DFT results

1. F_1 on Al(110): transition-state theory on PBEsol with r²SCAN+rVV10's prefactor (remark: the same calculation in r2SCAN+rVV10 missed its lab check on barriers) per-path rate constant for hopping in the lowest-barrier direction at 25 °C 2.6e+09 s⁻¹, per-path rate constant for hopping in the lowest-barrier direction at 100 °C 1e+10 s⁻¹, per-path rate constant for hopping in the lowest-barrier direction at 250 °C 5e+10 s⁻¹, per-path rate constant for hopping in the lowest-barrier direction at 400 °C 1.2e+11 s⁻¹